compound  case  method  remark  Arrhenius parameter Ea for the rate constant from the adsorbed state at 250 °C [eV]  log10 of the rate constant from the adsorbed state in s⁻¹ at 250 °C  log10(k_rev/s⁻¹) at 250 °C  log10 of the fraction of impinging molecules that react at 250 °C
amorphous SiO2 with a methylated surface, used as a model of SiOCH, having 2.8 Si-CH3 and 1.4 OH per square nanometer  reaction O-H* + SiMe(NMe2)3 → O-SiMe(NMe2)2* + HNMe2 (SiMe(NMe2)3 = tris(dimethylamino)(methyl)silane), 1.45 nm² supercell, gas pressure 10 Pa  transition-state theory on HSE06-D3(BJ)//r2SCAN+rVV10  r2SCAN+rVV10 missed its lab check on sticking probabilities; one patch of a glass that a learned potential made; the slab may have a lower form  0.72  3.7  -3.3  -6.6